Within r²SCAN with HSE06 band edges, substitutional Nb on the Zr site in orthorhombic CaZr<sub>2</sub>TeO<sub>8</sub> (Cmmm) (at the allowed chemical potentials that minimize its formation energy) is found to have an E<sub>form</sub> (E<sub>F</sub> at midgap) of 0.03 eV.